DFT results

crystal & space group & method & result \\
\hline
SrPd2In2 & P4/nmm & DFT (r2SCAN) & interband ε2 (3 eV) 5.3; interband ε2 (5 eV) 4.6 \\
Ra4Pd & P2/m & r²SCAN+rVV10 & unscreened plasma energy of free electrons 1.88 eV; least unscreened plasma energy over polarisations 1.81 eV; lowest plasmon 5.83 eV; plasmonic quality −ε1/ε2 at 633 nm 0.44; sunlight absorbed by an opaque piece 44 %; daylight through a 10 nm film 40 % \\
LiHg3 & P6_3/mmc & DFT (r2SCAN) & states at the Fermi level per eV per atom of its element (Hg 5d) 0.008 \\
BSCl & Pnma & r²SCAN+rVV10 & calculated least direct gap 3.00 eV \\
Mg2ZrZn6 & P6/mmm & DFT (r2SCAN) & energy of formation -0.17 eV per atom \\
Mn2GaB2 & Cmmm & DFT (r2SCAN) & volume 9.9 Å³ per atom \\
K3TiV2O8 & C2/m & r²SCAN+U & mean electron mass 1.50 electron masses \\
Li2Cu2TeO6 & C2/m & r²SCAN+U & mean spins with what they induce (Cu) 1 μB \\
Ag2HgSiTeSe3 & Cm & GW (G0W0 from HSE06) & calculated band gap 1.09 eV \\
MgCrF5 & P2_12_12_1 & r²SCAN+U & nearest neighbours (Cr–F) 1.85 Å; nearest neighbours (Mg–F) 1.91 Å \\
Pd5ZnP & P4/mmm & DFT (r2SCAN) & field gradient Vzz (Zn) -0.28 ×10²¹ V/m²; field gradient's asymmetry (Zn) 0.00; quadrupole coupling size (Zn) 0.829 MHz; highest NQR line (Zn) 0.249 MHz; field gradient Vzz (P) 0.21 ×10²¹ V/m²; field gradient's asymmetry (P) 0.00 \\
B1 CaTe & - & r²SCAN+rVV10 & bulk over shear modulus 1.52; longitudinal sound speed 4.24 km/s; transverse sound speed 2.51 km/s; mean sound speed 2.78 km/s; Debye temperature 261 K; minimum lattice thermal conductivity 0.51 W/(m K) \\
Y4Pd & I-42d & DFT (r2SCAN) & plasma frequency 1.49 eV; rms Fermi velocity 1.76 ×10⁵ m/s; resistivity times mean free path 41.9 ×10⁻¹⁶ Ω m²; lowest plasma frequency 1.12 eV; highest plasma frequency 1.65 eV; resistivity times mean free path along best axis 34.8 ×10⁻¹⁶ Ω m² \\
Ag3SbSe3 & P2_1/c & DFT (r2SCAN) & electron mass (along b) 0.37 m_e; electron mass (normal to the bc plane) 0.47 m_e; electron mass (along c) 1.0 m_e \\
BaNi2Si2 & Cmcm & DFT (r2SCAN) & shear modulus 40.1 GPa; Young's modulus 101 GPa; Poisson ratio 0.26; density 5.23 g/cm³; hydrostatic bulk modulus 65.8 GPa; universal anisotropy index 2.5 \\
Tl(NO3)2 & P1 & DFT (r2SCAN) & electron mass (at 8° from a) 2.2 m_e; electron mass (at 16° from [01−1]) 3.5 m_e; electron mass (at 14° from [1−1−1]) 4.8 m_e \\
Y3Ni2In4 & P-6 & DFT (r2SCAN) & states at the Fermi level per eV per atom of its element (Y 4d) 0.45; states at the Fermi level per eV per atom of its element (Ni 3d) 0.23; states at the Fermi level per eV per atom of its element (In 5s) 0.017; states at the Fermi level per eV per atom of its element (In 5p) 0.22 \\
BaAs & P-6m2 & r²SCAN+rVV10 & distance to the next valence band 0.00 eV \\
Ba2ZnAl7 & P-4m2 & DFT (r2SCAN) & volume 23.4 Å³ per atom \\
CsK2AcI6 & R3 & r²SCAN+rVV10 & calculated least direct gap with spin-orbit coupling 4.30 eV \\
phenakite-type LiZnPO4 & - & DFT (r2SCAN) & mean Bader basin volume (Li) 3.0 Å³; mean Bader basin volume (Zn) 10.7 Å³; mean Bader basin volume (P) 2.8 Å³; mean Bader basin volume (O) 15.8 Å³ \\
RbSbS3 & P2_1 & r²SCAN+rVV10 & mean electron mass 0.80 electron masses \\
Sc5In2Bi & I4/mcm & DFT (r2SCAN) & plasma frequency 2.02 eV; rms Fermi velocity 2.40 ×10⁵ m/s; resistivity times mean free path 30.8 ×10⁻¹⁶ Ω m²; lowest plasma frequency 1.98 eV; highest plasma frequency 2.04 eV; resistivity times mean free path along best axis 30.8 ×10⁻¹⁶ Ω m² \\
La2OS2 & P2_1/c & r²SCAN + spin-orbit coupling & valence spin splitting 0.00 meV; valence spin splitting coefficient α 0.00 eV Å; conduction spin splitting 0.00 meV; conduction spin splitting coefficient α 0.00 eV Å \\
BaInIrO6 & P312 & DFT (r2SCAN) & states at the Fermi level 0.62 per eV per atom \\
CsIn3Cl8 & P-3m1 & r²SCAN+rVV10 & energy of formation -1.45 eV per atom \\
CuScSnS3 & Pnma & DFT (r2SCAN) & energy above hull 14 meV/atom; cohesive energy 4.48 eV/atom; density 4.28 g/cm³; formation energy with spin-orbit coupling -1.140 eV/atom \\
MgNiSiO4 & Pnma & r²SCAN+U & hole mass (along b) 2.1 m_e; hole mass (along a) 4.8 m_e; hole mass (along c) 14 m_e \\
TaMnFeIr & F-43m & DFT (r2SCAN) & states at the Fermi level per eV per atom of its element (Ta 5d) 0.29; states at the Fermi level per eV per atom of its element (Mn 3d) 0.12; states at the Fermi level per eV per atom of its element (Fe 3d) 0.27; states at the Fermi level per eV per atom of its element (Ir 5d) 0.16 \\
CrFe8 & I4/mmm & DFT (r2SCAN) & states at the Fermi level per eV per atom of its element (Cr 3d) 0.35; states at the Fermi level per eV per atom of its element (Fe 3d) 0.31 \\
LaInBr & R-3m & r²SCAN+rVV10 & mean Bader charge (La) 1.62 e; mean Bader charge (In) -0.86 e; mean Bader charge (Br) -0.77 e \\
Y3Zn3Al2 & Cmcm & DFT (r2SCAN) & field gradient Vzz (Al) 1.31 ×10²¹ V/m²; field gradient's asymmetry (Al) 0.68; quadrupole coupling size (Al) 4.65 MHz; highest NQR line (Al) 1.30 MHz \\